Computed values

O4VZr [P2/c] by the RPA on the spins' coupling (on r2SCAN+U's orbitals) (remark: too small to rank the orders) => lead of parallel spins by the RPA -2 meV per magnetic atom
Sr2FeO3Br [P4/nmm] by the RPA on the spins' coupling (on r2SCAN+U's orbitals) => lead of parallel spins by the RPA -164 meV per magnetic atom, coupling across one anion by the RPA -41.0 meV
CuV2O6 [P-1] by the RPA on the spins' coupling (on r2SCAN+U's orbitals) (remark: too small to rank the orders) => lead of parallel spins by the RPA 0.0 meV per magnetic atom
Cr2O7Sc2 [C2/m] by the RPA on the spins' coupling (on r2SCAN+U's orbitals) => lead of parallel spins by the RPA -68 meV per magnetic atom, coupling across one anion by the RPA -68.3 meV
SrV2O5 [Pmmn] by the RPA on the spins' coupling (on r2SCAN+U's orbitals) => lead of parallel spins by the RPA -16 meV per magnetic atom, coupling across one anion by the RPA -15.8 meV
MnGa2F6 [Pnma] by the RPA on the spins' coupling (on r2SCAN+U's orbitals) (remark: too small to rank the orders) => lead of parallel spins by the RPA -2 meV per magnetic atom
CoCsK2O2 [I4/mmm] by the RPA on the spins' coupling (on r2SCAN+U's orbitals) (remark: too small to rank the orders) => lead of parallel spins by the RPA -3 meV per magnetic atom
CdCuF4 [I4/mcm] by the RPA on the spins' coupling (on r2SCAN+U's orbitals) (remark: too small to rank the orders) => lead of parallel spins by the RPA 1 meV per magnetic atom